Computed values

compound & space group & functional & result \\
\hline
AuZn8 & I4/mmm & r²SCAN & mass density 9.115 g cm⁻³; ⟨d$_{NN}$⟩ 2.696 Å; a-axis lattice constant 8.253 Å; c-axis length 3.852 Å; mean distance between the zinc site and the 12 closest atoms 2.739 Å \\
SrSnSe3 & Pm-3m & r²SCAN & mass density 5.007 g cm⁻³; ⟨d$_{NN}$⟩ 2.857 Å; a-axis lattice constant 5.278 Å; mean distance between the selenium site and the 2 closest atoms 2.639 Å \\
MgScZn & P4/nmm & r²SCAN & mass density 3.763 g cm⁻³; ⟨d$_{NN}$⟩ 2.845 Å; a-axis lattice constant 3.239 Å; c-axis length 11.33 Å; mean distance between the scandium site and the 13 closest atoms 3.158 Å \\
V$_2$RhS$_4$Se$_2$ & P3m1, #156 & rev-vdW-DF2 & mass density 4.919 g cm⁻³; ⟨d$_{NN}$⟩ 2.403 Å; a-axis lattice constant 3.209 Å; c-axis length 18.59 Å; mean distance between the rhodium site and the 6 closest atoms 2.521 Å \\